Computed values

Q: What does HSE06 hybrid DFT give for AcBiO4 (space group Cmcm)?
A: The enthalpy of formation is -1.89 eV per atom.

Q: What does HSE06 hybrid DFT give for RbSnGeSbTe (space group P42)?
A: The calculated E$_{gap}$ is 0.51 eV.

Task: estimate the r2SCAN meta-GGA result for the (111) facet of Mg$_2$NiZnGeSi (space group Pmm2, orthorhombic) (non-spin-polarized).
Answer: surface formation energy 0.98 J m⁻²

Task: estimate the BSE on r²SCAN result for B$_2$NOF$_7$ (space group P1, triclinic).
Answer: O K-edge XLD 15.35 Mb and redshift of the first oxygen K-edge peak from the conduction band onset by the Bethe-Salpeter equation 8.3 eV

Q: What does r²SCAN+rVV10 give for the (11$\bar{2}$0) facet of Bi$_2$AsTe$_2$SI$_3$ (space group P3m1, trigonal)?
A: The surface formation energy is 0.41 J m⁻².

Task: estimate the r²SCAN+rVV10 result for CuIn$_3$Se$_5$ (space group P1, triclinic).
Answer: κ$_L$ along the highest-κ direction at 300 K (r2SCAN, BTE) 3.61 W m-1 K-1

Q: What does r²SCAN+U give for Zn$_2$VO$_4$ (space group Imma, orthorhombic)?
A: The volume is 10.6 Å^3/atom.

Task: estimate the perturbation theory (r²SCAN) result for MgHgCd$_2$Se$_4$ (space group I$\bar{4}$2m, tetragonal).
Answer: AMSET input high-frequency relative permittivity 6.5

Task: estimate the an independent-particle absorption spectrum (r²SCAN, shifted to HSE06's gap) result for α-Hg2MoO4 (space group C2/c).
Answer: calculated absorption onset relative to the band gap 0.15 eV, birefringence Δn at 589 nm 0.645 and optical constant n at 589 nm 2.56

Task: estimate the r²SCANh, of the electrons alone, at long wavelengths result for RbHf$_6$(CN$_2$)$_2$F$_{21}$ (space group C2/m, monoclinic).
Answer: double refraction 0.310 and index of refraction (n) 1.551

Q: What does r²SCAN+U+rVV10 give for MnV$_3$Cl$_8$ (space group P$\bar{3}$m1, trigonal)?
A: The calculated smallest direct gap is 3.24 eV.

Task: estimate the HSE06 hybrid DFT result for InGa$_2$P$_3$ (space group Imm2, orthorhombic).
Answer: calculated E$_{gap}$ 2.17 eV

Task: estimate the a photodiode's simulation (drift-diffusion, with HSE06's gap and carriers and r²SCAN+rVV10's spectrum) result for Bi$_2$SnS$_4$ (space group R$\bar{3}$m, rhombohedral) (wavelength: 940, thickness: 800, diameter: 10, bias: 2.8, gap: HSE06, bands: hse06).
Answer: photodetector bandwidth 9.38 GHz, QE at 940 nm 97 %, bandwidth-efficiency product 9.06 GHz and J$_{sat}$ 12769.2 A/cm²

Q: What does HSE06+D3 give for AgBTe$_2$ (space group I$\bar{4}$2d, tetragonal)?
A: The volume is 23.0 Å^3/atom.

Task: estimate the r²SCAN+U, at 300 K with vibrations result for Nd7Mn9O28 (space group Pm).
Answer: vibrationally corrected r²SCAN+U equilibrium volume at 300 K 11.79 Å^3/atom

Q: What does r²SCAN+rVV10 give for BaCuPH (space group P4/nmm, tetragonal)?
A: The modulus of rigidity is 33 GPa and the E-modulus is 83 GPa.

Task: estimate the r2SCAN meta-GGA result for K$_6$ZnGa$_4$Ge$_{17}$Si$_{12}$ (space group F$\bar{4}$3m, cubic).
Answer: density ρ 4.03 g/cm^3, ΔE vs. competing phases 25 meV/atom and E$_{coh}$ per atom 3.62 eV per atom

Q: What does HSE06 hybrid DFT give for In3AlO6 (space group R-3)?
A: The enthalpy of formation is -1.99 eV per atom.

Task: estimate the r²SCAN+rVV10 result for ZrIBr (space group Pnnm, orthorhombic) (temperature: 300).
Answer: κ$_L$ along the highest-κ direction at 300 K (r2SCAN, BTE) 12.98 W m-1 K-1, κ$_L$ (avg., isotopically pure, 300 K, r2SCAN-BTE) 8.21 W m-1 K-1, r2SCAN BTE 4ph share of heat-carrying phonon scattering at T = 300 K 3.3 %, MFP below which phonons contribute 50% of κ$_{lat}$ at 300 K (r²SCAN, BTE) 71.3 nm, aa component of the lattice thermal conductivity tensor at 300 K (BTE with r2SCAN force constants) 10.47 W m-1 K-1 and lattice contribution to the thermal conductivity along b at 300 K (Boltzmann transport, r2SCAN meta-GGA) 1.00 W m-1 K-1

Q: What does r²SCAN+rVV10 give for Nd$_2$MnTe$_7$ (space group Cmcm, orthorhombic)?
A: The volume is 31.5 Å^3/atom.

Task: estimate the r²SCAN+U result for TiNbO$_4$ (space group P2$_1$2$_1$2, orthorhombic) (remark: the magnetic order is undecided).
Answer: largest local moment 0.66 μ_B, saturation magnetization 0.00 T and energy by which FM order is favored over the best competing order -0.5 meV per magnetic atom

Task: estimate the isotropic Eliashberg theory in r²SCAN result for AcZn$_2$ (space group Imma, orthorhombic).
Answer: superconducting critical temperature T$_c$ (isotropic Migdal–Eliashberg, r2SCAN) 6.3 K

Task: estimate the r²SCAN+D4 result for Ge$_5$Si$_7$As$_2$ (space group P3m1, trigonal).
Answer: total magnetic moment per atom 0.00 Bohr magnetons per atom

Q: What does r2SCAN meta-GGA give for Mo$_8$O$_{15}$N (space group P$\bar{1}$, triclinic)?
A: The modulus of rigidity is 129 GPa and the E-modulus is 336 GPa.

Q: What does a model fitted to full electron-phonon transport (PBEsol, on bands fitted to HSE06's) give for Rb$_2$PbO$_3$ (space group Cmc2$_1$, orthorhombic) (carriers: electrons)?
A: The optimal orientation-averaged n-type S²σ from a model fitted to full e-ph matrix elements is 1.7 μW/(cm K²).

Q: What does r²SCAN+rVV10 give for the (01$\bar{1}$2) facet of Bi$_2$Sb (space group P$\bar{3}$m1, trigonal)?
A: The E$_{vac}$ − E$_F$ is 4.16 eV.

Task: estimate the r²SCAN+rVV10 result for PbIn2S4 (space group Pnma).
Answer: incompressibility 69 GPa

Q: What does r2SCAN meta-GGA give for CsSi8H (space group P21/m)?
A: The volume is 21.5 Å^3/atom.

Task: estimate the G0W0 from r²SCAN result for Al$_4$C$_3$ (space group P$\bar{3}$m1, trigonal).
Answer: calculated G0W0+SOC direct band gap 2.42 eV and calculated difference between the direct and fundamental band gaps (G0W0+SOC) 0.89 eV

In the lab, CdP2 (phase not stated) shows a band gap of 1.93 eV (approximate).
Task: estimate the HSE06 hybrid DFT result for CdP$_2$ (space group I4$_1$22, tetragonal).
Answer: calculated E$_{gap}$ 1.37 eV

Task: estimate the r2SCAN meta-GGA result for the (110) facet of orthorhombic Co$_2$P.
Answer: surface formation energy 1.97 J m⁻²

Task: estimate the r2SCAN meta-GGA result for Na$_5$Ca$_2$SF$_2$ (space group P$\bar{3}$m1, trigonal).
Answer: density ρ 1.59 g/cm^3, ΔE vs. competing phases 91 meV/atom and DOS at the Fermi level 0.27 per eV per atom